rhodium aluminide in #221, random distribution of Rh on the Al sublattice, defect-to-lattice-site ratio 2.8:100, corresponding to 6% of the aluminum positions; PBEsol; typical d_NN(Al–Al): 2.96 Å; typical shortest Al–Rh distance for each Al atom: 2.55 Å; typical d_NN(Rh–Rh): 2.93 Å
HfAl (amorphous), melt-quench model; PBEsol (remark: a learned potential made the glass); typical distance from Al to the nearest atom of the same element: 2.61 Å; typical d(Al–nearest Hf): 2.79 Å; typical distance from Hf to the nearest atom of the same element: 2.98 Å
PtAl in #198, antisite mixing between the sublattices, long-range order parameter S = 0.75, with 1 fully ordered and 0 fully disordered; PBEsol; typical d_NN(Al–Al): 2.78 Å; typical shortest Al–Pt distance for each Al atom: 2.51 Å; typical d_NN(Pt–Pt): 2.81 Å
LiAl (amorphous), melt-quench model; PBEsol (remark: a learned potential made the glass); typical distance from Al to the nearest atom of the same element: 2.66 Å; typical d(Al–nearest Li): 2.69 Å; typical distance from Li to the nearest atom of the same element: 2.74 Å
tantalum heminitride in #164, random distribution of Al on the Ta sublattice, defect-to-lattice-site ratio 3.0:100, corresponding to 5% of the tantalum positions; PBEsol; typical d_NN(Al–Al): 3.52 Å; typical shortest Al–N distance for each Al atom: 2.15 Å; typical shortest Al–Ta distance for each Al atom: 2.83 Å; typical d_NN(N–N): 3.05 Å; typical shortest N–Ta distance for each N atom: 2.15 Å; typical d_NN(Ta–Ta): 2.94 Å
wolfram in #229, random distribution of Al on the W sublattice, 6.0 for every 100 atomic sites of the perfect crystal; PBEsol; typical d_NN(Al–Al): 3.23 Å; typical shortest Al–W distance for each Al atom: 2.72 Å; typical d_NN(W–W): 2.69 Å
tantalum(III) nitride in #187, random distribution of Al on the Ta sublattice, defect-to-lattice-site ratio 5.9:100, corresponding to 12% of the tantalum positions; PBEsol; typical d_NN(Al–Al): 3.01 Å; typical shortest Al–Ta distance for each Al atom: 2.82 Å; typical shortest Al–N distance for each Al atom: 2.14 Å; typical d_NN(Ta–Ta): 2.85 Å; typical shortest Ta–N distance for each Ta atom: 2.19 Å; typical d_NN(N–N): 2.84 Å
Co₆₅Al₃₅ (amorphous), melt-quenched, begun with parallel moments; PBEsol (remark: one sample is partly crystalline; a learned potential made the glass); typical distance from Al to the nearest atom of the same element: 2.67 Å; typical d(Al–nearest Co): 2.36 Å; typical distance from Co to the nearest atom of the same element: 2.33 Å
ZrAl in Cmcm, antisite disorder, long-range order parameter 0.75, where 1 is ordered and 0 random; PBEsol (remark: a cell changed shape, which a film might not allow); typical d_NN(Al–Al): 2.65 Å; typical shortest Al–Zr distance for each Al atom: 2.86 Å; typical d_NN(Zr–Zr): 3.04 Å
titanium monoaluminide in #123, antisite mixing between the sublattices, long-range order parameter S = 0.00, with 1 fully ordered and 0 fully disordered; PBEsol; typical d_NN(Al–Al): 2.79 Å; typical shortest Al–Ti distance for each Al atom: 2.76 Å; typical d_NN(Ti–Ti): 2.78 Å
elemental tantalum in #229, random distribution of Al on the Ta sublattice, 6.0 for every 100 atomic sites of the perfect crystal; PBEsol; typical d_NN(Al–Al): 3.68 Å; typical shortest Al–Ta distance for each Al atom: 2.82 Å; typical d_NN(Ta–Ta): 2.81 Å
Cu3Al in Pmmn, randomly placed Cu atoms on Al sites, 6.2 per 100 lattice sites, or 25% of the Al sites; PBEsol; typical d_NN(Al–Al): 3.61 Å; typical shortest Al–Cu distance for each Al atom: 2.55 Å; typical d_NN(Cu–Cu): 2.53 Å
copper in #225, random distribution of Al on the Cu sublattice, 5.8 for every 100 atomic sites of the perfect crystal; PBEsol; typical d_NN(Al–Al): 3.28 Å; typical shortest Al–Cu distance for each Al atom: 2.51 Å; typical d_NN(Cu–Cu): 2.51 Å
Re2Al in I4/mmm, randomly placed Al vacancies, 6.2 per 100 lattice sites, or 19% of the Al sites; PBEsol (remark: a cell changed shape, which a film might not allow); typical d_NN(Al–Al): 2.97 Å; typical shortest Al–Re distance for each Al atom: 2.62 Å; typical d_NN(Re–Re): 2.57 Å
ScAl in Pm-3m, randomly placed Al vacancies, 6.1 per 100 lattice sites, or 12% of the Al sites; PBEsol; typical d_NN(Al–Al): 3.21 Å; typical shortest Al–Sc distance for each Al atom: 2.86 Å; typical d_NN(Sc–Sc): 3.18 Å
Mo₃Al in #223, random distribution of Al on the Mo sublattice, defect-to-lattice-site ratio 6.2:100, corresponding to 8% of the molybdenum positions; PBEsol; typical d_NN(Al–Al): 2.74 Å; typical shortest Al–Mo distance for each Al atom: 2.72 Å; typical d_NN(Mo–Mo): 2.44 Å
amorphous Ni5Al3, melt-quenched; PBEsol (remark: a learned potential made the glass); typical distance from Al to the nearest atom of the same element: 2.67 Å; typical d(Al–nearest Ni): 2.34 Å; typical distance from Ni to the nearest atom of the same element: 2.39 Å
NiAl (amorphous), melt-quench model; PBEsol (remark: a learned potential made the glass); typical distance from Al to the nearest atom of the same element: 2.66 Å; typical d(Al–nearest Ni): 2.36 Å; typical distance from Ni to the nearest atom of the same element: 2.47 Å
trititanium aluminide in #194, random distribution of Ti on the Al sublattice, defect-to-lattice-site ratio 6.2:100, corresponding to 25% of the aluminum positions; PBEsol; typical d_NN(Al–Al): 4.01 Å; typical shortest Al–Ti distance for each Al atom: 2.81 Å; typical d_NN(Ti–Ti): 2.80 Å
ruthenium monoaluminide in #221, antisite mixing between the sublattices, long-range order parameter S = 0.51, with 1 fully ordered and 0 fully disordered; PBEsol; typical d_NN(Al–Al): 2.64 Å; typical shortest Al–Ru distance for each Al atom: 2.51 Å; typical d_NN(Ru–Ru): 2.62 Å
Ta₄₈Al₁₂C₄₀ (amorphous), melt-quench model; PBEsol (remark: some light atoms bonded to each other; one sample is partly crystalline; a learned potential made the glass); typical distance from Al to the nearest atom of the same element: 2.70 Å; typical d(Al–nearest C): 2.08 Å; typical d(Al–nearest Ta): 2.72 Å; typical distance from C to the nearest atom of the same element: 2.86 Å; typical d(C–nearest Ta): 2.12 Å; typical distance from Ta to the nearest atom of the same element: 2.87 Å